Computed values

Task: estimate the r2SCAN result for Y₂CuAgSn in Amm2, No. 38 (external pressure of 6 GPa).
Answer: maximum distance from Ag to its first-shell neighbors 2.979 Å and ΔV/V0 -6.750 %

Task: estimate the r2SCAN result for Cu₂Au₂Ag in C2/c, No. 15 ((001)-plane biaxial strain: +0.75%).
Answer: maximum distance from Ag to its first-shell neighbors 2.882 Å and out-of-plane strain ε⊥ for the (001) orientation -0.859 %

Q: What does r2SCAN give for TiAg in Pmma, No. 51 ((010)-plane biaxial strain: +1.2%)?
A: The maximum distance from Ag to its first-shell neighbors is 2.944 Å and the out-of-plane strain ε⊥ for the (010) orientation is -1.302 %.

Task: estimate the r2SCAN result for Ba₂Cu₃AgO₄ in C2/m, No. 12 (uniaxially strained by +2% along [010]).
Answer: maximum distance from Ag to its first-shell neighbors 2.087 Å and average lateral strain -0.498 %

Q: What does r2SCAN give for Au3Ag2 in C2/m (-1.2% biaxial strain in the (001) plane)?
A: The maximum distance from Ag to its first-shell neighbors is 2.949 Å and the out-of-plane strain ε⊥ for the (001) orientation is 1.867 %.

Q: What does r2SCAN give for Mg₃Pd₆Ag₂Au in C2/m, No. 12 ((001)-plane biaxial strain: +1.6%)?
A: The maximum distance from Ag to its first-shell neighbors is 2.969 Å and the out-of-plane strain ε⊥ for the (001) orientation is -1.185 %.

Task: estimate the r2SCAN result for MgAg2Al2 in C2/m (at 4.5 GPa).
Answer: maximum distance from Ag to its first-shell neighbors 2.990 Å and ΔV/V0 -4.853 %

Task: estimate the r2SCAN result for Ag₄Al₃ in Immm, No. 71 ((001)-plane biaxial strain: +2%).
Answer: maximum distance from Ag to its first-shell neighbors 3.035 Å and out-of-plane strain ε⊥ for the (001) orientation -1.440 %

Task: estimate the HSE06 result for Ag₂CdSiSSe₃ in Cm, No. 8 ((001)-plane biaxial strain: -1%).
Answer: maximum distance from Ag to its first-shell neighbors 2.668 Å and out-of-plane strain ε⊥ for the (001) orientation 1.271 %

Task: estimate the r2SCAN result for Ag₄AuSn in C2, No. 5 (uniaxially strained by -3.6% along [001]).
Answer: maximum distance from Ag to its first-shell neighbors 3.011 Å and average lateral strain 1.539 %

Task: estimate the r2SCAN result for AgSn₂Te₃ in Immm, No. 71 (uniaxially strained by +1% along [010]).
Answer: maximum distance from Ag to its first-shell neighbors 3.109 Å and average lateral strain -0.199 %

Q: What does r2SCAN give for Sr₃Ca₃Pt₃Ag₂Au in C2, No. 5 ((100)-plane biaxial strain: +1.2%)?
A: The maximum distance from Ag to its first-shell neighbors is 3.385 Å and the out-of-plane strain ε⊥ for the (100) orientation is -0.817 %.

Task: estimate the HSE06 result for K₂Ag₂ThS₄ in C2/m, No. 12 (uniaxially strained by -0.8% along [100]).
Answer: maximum distance from Ag to its first-shell neighbors 2.909 Å and average lateral strain 0.169 %

Task: estimate the r2SCAN result for Ag₂HgBr₂I₂ in P1, No. 1.
Answer: maximum distance from Ag to its first-shell neighbors 2.837 Å

Task: estimate the r2SCAN result for Cs₄AgI₃ in Cmmm, No. 65 (external pressure of 2 GPa).
Answer: maximum distance from Ag to its first-shell neighbors 3.628 Å and ΔV/V0 -14.55 %

Task: estimate the HSE06 result for Ag2CdSiS4 in Pmn21 (+0.8% biaxial strain in the (010) plane).
Answer: maximum distance from Ag to its first-shell neighbors 2.593 Å and out-of-plane strain ε⊥ for the (010) orientation -0.866 %

Q: What does r2SCAN give for CaAg2 in Imma (-1.5% biaxial strain in the (010) plane)?
A: The maximum distance from Ag to its first-shell neighbors is 3.408 Å and the out-of-plane strain ε⊥ for the (010) orientation is 1.325 %.

Q: What does r2SCAN give for Ag₂HgGeSe₃Te in Cm, No. 8 (external pressure of 4 GPa)?
A: The maximum distance from Ag to its first-shell neighbors is 2.820 Å and the ΔV/V0 is -9.163 %.

Task: estimate the r2SCAN result for ScAgSSe in Cm (-2% biaxial strain in the (010) plane).
Answer: maximum distance from Ag to its first-shell neighbors 2.845 Å and out-of-plane strain ε⊥ for the (010) orientation 1.543 %

Q: What does r2SCAN give for CsKAg₂O₄ in C2, No. 5 ((001)-plane biaxial strain: -1%)?
A: The maximum distance from Ag to its first-shell neighbors is 2.015 Å and the out-of-plane strain ε⊥ for the (001) orientation is 0.320 %.